HSE06-D3(BJ)//r2SCAN+rVV10 gives the reaction Ti(HCOO)2* + F* + HCOOH(g) → Ti(HCOO)3* + HF(g) at a top Ti atom (originally bonded to 4 O and 2 F) on (101) facet of anatase TiO2, fluorinated with 10.3 F per nm² (simulation cell with a 1.16 nm² cross-section parallel to the surface) (remark: not checked against measurements) a reaction energy of the ligand's uptake of 0.39 eV.
r2SCAN+rVV10 gives initially bare tetragonal SrTiO3(001), TiO2-ended, after adsorbing 7.4 HCl per nm² (1.21 nm² cell) (remark: a rebuilt layer, which a real surface needn't reach) a mean Bader charge before the modification (surface O bonded to 1 H of the added atoms) of -1.25 e, a mean Bader charge after the modification (surface O bonded to 1 H of the added atoms) of -1.30 e, a mean length of the intact back bonds to Sr, Ti before the modification (surface O bonded to 1 H of the added atoms) of 2.311 Å and a mean length of the intact back bonds to Sr, Ti after the modification (surface O bonded to 1 H of the added atoms) of 2.513 Å.
PBEsol ΔSCF on HSE06 geometries gives an O atom (bonded to 1 P at 1.63 Å and 1 Si at 1.63 Å with an angle of 126°; bonded to the added P; 4.4 Å into the amorphous SiO2 from the other interface) at a Si dangling bond (backed by three O) with P in place of the Si (charge 0; 5.9 Å into the amorphous SiO2 from the interface) in a stack of nitrided SiO2 film on the Si(001) substrate (remark: atoms' shifts narrowly missed their lab check; one small model of the interface) a core-level O 1s binding-energy shift (relative to the mean line inside the amorphous SiO2 without the defect) of -0.29 eV, an initial-state part of the O 1s shift (relative to the mean line inside the amorphous SiO2 without the defect) of 0.17 eV and a final-state (screening) part of the O 1s shift (relative to the mean line inside the amorphous SiO2 without the defect) of -0.46 eV.
HSE06 on r2SCAN geometries gives a Ga atom (bonded to 5 O; to 4 O without the defect; 2.90 Å from the defect) at interstitial H (charge -1; as a hydroxyl; nearest metals Ga at 2.6 Å, In at 2.7 Å, Ga at 2.8 Å, Ga at 2.9 Å and Ga at 3.2 Å) in amorphous indium gallium oxide with an atomic In:Ga ratio of 1:5 (remark: such values missed their lab check; a learned potential made the glass; metals trap two of the electrons, and in HSE06 such forms are almost never as stable as charge +1; includes a lasting rearrangement of the glass) a quadrupole coupling C_Q of ⁷¹Ga of 19.0 MHz.
B3LYP-D4/C-PCM gives the third transition state in the aqueous cleavage of the Hf-N bond of Hf(OH)3-NH2 (a cluster model of the oxidised surface of a nitride of Hf) by H2O2 (keeping its O-O bond) (3 further explicit waters, etchant at 1 mol/L, a path on which the metal first binds the new group; at this point: 2 H transfers) a Hf-N distance (bond to the leaving group) of 2.394 Å and a magnitude of the imaginary frequency of 1184 cm-1.
HSE06 gives an S-treated OSi2≡Si dangling bond near the interface of the HfO2/SiO2 bilayer on Si(001) (at a depth of 0.6 Å in Si, measured from interface 1 between its upper (001) face and SiO2) (remark: one site in one model) a net spin moment (charge state -1) of 0.00 μB, a length of the S atom's shortest bond, to Si (charge state -1) of 2.042 Å and an intrinsic atomic orbital (IAO) charge of the S atom (charge state -1) of -0.68 e.
r2SCAN predicts that a Zn atom (neighbours O at 1.95, 1.97, 2.00 and 2.04 Å; nearest metal Ga at 3.04 Å; 2.01 Å from the defect) at an O vacancy (charge +2; the missing O was bonded to 2 Ga and 1 Zn; nearest metals Ga at 1.6 Å, Ga at 2.0 Å, Zn at 2.0 Å, Zn at 3.0 Å and Zn at 3.4 Å) in amorphous gallium zinc oxide with an atomic Ga:Zn ratio of 1:1 (remark: such values missed their lab check; a learned potential made the glass; includes a lasting rearrangement of the glass) has a quadrupole coupling C_Q of ⁶⁷Zn of -16.9 MHz and a field-gradient asymmetry η of 0.27.
optB86b-vdW gives a bilayer of GaSe-type In2SSe (S-In-In-Se from the bottom) in AbbA CaaC stacking (registry given bottom first, anions in caps) (remark: not checked against measurements; sensitive to the choice of valence shells) an energy relative to AbbA BccB stacking of 2.91 meV per unit cell and an interlayer spacing between the facing atomic planes of 2.993 Å.
optB88-vdW//rev-vdW-DF2 gives the reaction Ir(CH2CHCH2)2* + O* → Ir(CH2CHCH2)* + CH2CH(CH2)O* on Ir(100) (remark: the same calculation in rev-vdW-DF2 missed its lab check; only an estimate, as no saddle converged) an activation barrier from the separately adsorbed reactants of 2.99 eV.
r2SCAN+rVV10//rev-vdW-DF2 predicts that the decomposition of surface-bound RuF5 to surface-bound RuF4 and F on Ru(0001) with 15.7 coadsorbed Zn atoms per nm² (in-plane cell area 1.02 nm²) (remark: the same calculation in rev-vdW-DF2 missed its lab check on clean surfaces' barriers) has an energy of the transition state relative to the gas-phase reactant of -3.17 eV and an energy of the transition state less that on the clean surface, both relative to the gas of 1.35 eV.
a mean-field microkinetic model on rev-vdW-DF2 (worse than guessing on published processes) predicts that thermal ALD of Pt on Pt(111) from Pt(CH3)2(cod), then HI, then H2 (doses: 10 Pa for 2 s then 100 Pa for 10 s then 100 Pa for 10 s, with 5 s purges, cod: 1,5-cyclooctadiene) (remark: this model missed its lab check; the precursor already loosens a ligand as it lands; the model has no sink for the precursor's carbon, so any that stays limits growth; by-products leave only because the model's crowding weakens their binding; self-limited growth, with solid C favoured) has a net Pt growth per cycle (400 °C) of 1.9 atoms/nm².
harmonic transition-state theory on rev-vdW-DF2 gives the formation of SiCl2* and Br* from adsorbed SiBrCl2 on (010)-oriented ScSi with Sc/Si surface termination (Miller indices for c < a < b) (remark: this method missed its lab check on barriers) a log10 of the forward rate constant in s⁻¹ (200 °C) of 11.5, a log10 of the forward rate constant in s⁻¹ (300 °C) of 11.6, a log10 of the forward rate constant in s⁻¹ (400 °C) of 11.8 and a log10 of the backward rate constant in s⁻¹ (300 °C, per site at unit coverages) of 0.6.
r2SCAN+rVV10 predicts that a surface O atom (bonded to Si, and to Si of the adsorbate; 0.3 Å below the adsorbate-free surface's top heavy atom) beside the adsorbed product of the step O-SiHMe(OEt)* + O3 → O-SiMe(OEt)(OOOH)* (earlier: SiHMe(OEt)2 binds at O-H and loses OEt as EtOH) on SiO2(101) (α-cristobalite, single SiOH: 4.9 nm⁻²) (adsorption density 0.61 nm⁻²) (remark: the product may have lower forms) has a bond length O-Si of 1.61 Å and a bond length O-Si (to the adsorbate) of 1.61 Å.
TASK predicts that an O vacancy near the interface of a-Al2O3 on ML MoS2 (within a-Al2O3, 2.6 Å beyond interface 2, first shell of 3 Al) (remark: one site in one model; a nearby site is lower; a lower state of another sort isn't counted; not converged with the cell's size; a lower structure may be missing; the same calculation in HSE06 missed its lab check) has an effective correlation energy U (charge +1) of 0.41 eV.
rev-vdW-DF2 on r2SCAN+rVV10 geometries gives the reaction Si-O + NH3 → Si-NH2 + H-O of one molecule with one Si-O bond in HfSiO4 in the amorphous state (attack at Si 4-fold coordinated by O, leaving O linked to 1 Si and 1 Hf with a 103° bond angle, one 1.59 Å bond chosen for low product energy) (remark: barely checked against measurements; a learned potential made the glass; probably about 0.2 eV too low, to judge by coupled cluster on molecules; the search is unsure in glasses with a metal; the highest of 2 saddles) a transition-state energy (relative to the free gas and the empty glass) of 0.65 eV and an activation barrier (from the molecule's lowest state beside the bond) of 1.00 eV.
r2SCAN gives an O atom (bonded to 3 Ga; 3.04 Å from the defect) at an O vacancy (charge 0; the missing O was bonded to 2 Ga; nearest metals Ga at 1.4 Å, Ga at 1.6 Å, Ga at 2.7 Å, Ga at 3.6 Å and Ga at 3.6 Å) in amorphous Ga2O3 (remark: such values missed their lab check; a learned potential made the glass) a quadrupole coupling C_Q of ¹⁷O of 6.53 MHz and a field-gradient asymmetry η of 0.20.
ωB97M-V//ωB97X-D3(BJ) gives the gas-phase dissociative ionization e⁻ + PtCl2(PMe3) → PtCl2 + PMe3⁺ + 2 e⁻ (remark: not checked against measurements) a thermochemical threshold energy at 0 K of 10.82 eV.
r2SCAN+rVV10 predicts that HfO2 (polar orthorhombic Pca2₁) doped with Sc on 6.25% of the cation sublattice and charge-balanced by vacancies on 1.56% of O sites (film orientation (111), biaxial strain +3%, one Hf30Sc2O63 SQS, switching path: uniform, polar ↔ spacer layer swap) has a volume per cation site (at the transition state) of 35.45 Å³ and a theoretical band gap (at the transition state) of 4.25 eV.
RPBE on rescaled r2SCAN geometries predicts that an additional C atom in a-Ta36Si14N50 (averaged over cells, excluding ZPE) (remark: not checked against measurements; a cell of the glass isn't fully settled; the settled glass's own saddles weren't calculated, which makes the barrier unsure; a most stable site has a host atom moved to another place, and a lower one may have been missed; for H in metallic glasses such barriers are mostly above the measured ones; a learned potential made the glass) has an activation energy of diffusion of 2.92 eV.
HSE06 gives Mg on Ge's site in diamond-cubic Ge in Fd-3m (at the measured lattice, charge -1, spin 1/2, about Cs symmetry, nucleus: Ge with 3 Ge at 2.42 Å and 1 Mg at 2.57 Å, with the most spin) (remark: not fully relaxed; probably depends on the cell's size; sensitive to the k-mesh; the isotropic part lacks core polarization) an isotropic ⁷³Ge hyperfine coupling a of -18.7 MHz and an axial ⁷³Ge hyperfine coupling b (A∥ = a + 2b) of -13.0 MHz.
rev-vdW-DF2 predicts that an ordered monolayer of the thiol C18H38S (R-SH → RS* + H*, R = octadecyl, H* on a surface anion) on pristine RuO2(110) (5.1 molecules/nm², 2 per cell) (remark: this kind of calculation missed its lab check; r2SCAN+rVV10's magnetism here may be an artefact; such tilts were far too large; without spin, though the layer may be magnetic) has a mean tilt of the tails from the surface normal of 19 degrees.
r2SCAN+rVV10 predicts that the ligand transfer O* + SOF2 → O-SOF* + F*, which hands F to a top Zn atom (originally bonded to 3 O) on adsorbate-free wurtzite ZnO(10-10) (simulation cell with a 1.34 nm² cross-section parallel to the surface) has a length of the new F-Zn bond in the product of 1.91 Å and a length of the new S-O bond in the product of 1.55 Å.
r2SCAN predicts that Ti5Si3 in No. 193 (structure type Mn5Si3, shear plane (01-10), shear direction [2-1-10], other σij = 0) (remark: run without spin, though a magnetic state lies lower at the highest stress) has a strain energy (at 21% shear strain) of 195.3 meV/atom, a strain energy (at 24.5% shear strain) of 262.5 meV/atom, a strain energy (at 28% shear strain) of 337.0 meV/atom and a strain energy (at 29.8% shear strain) of 375.2 meV/atom.
r2SCAN+rVV10 predicts that one Xe atom on free-standing monolayer h-BN with a 16-atom hole (four rings, fused as in pyrene) whose 10 rim atoms each carry one H (relaxed defect not equivalent on both faces, the upper face chosen by convention) (remark: r2SCAN+rVV10 missed its lab check on the few such cases measured) has an adsorption energy (in its physisorption well on the upper side, negative if bound) of -0.179 eV and a barrier to pass through the sheet from its physisorption well on the upper side of 0.043 eV.